At the r2SCAN+rVV10 level, Ba3SnS in Pnma shows a volumetric mass density of 4.52 g cm⁻³, a decomposition energy (negative if stable) of 39 meV atom⁻¹ and a cohesive energy of the solid of 4.06 eV per atom.
According to r2SCAN+rVV10, the (321) surface of InCl in Pm-3m (remark: perhaps lowered by a distortion) has a surface energy γ of 0.22 J m-2.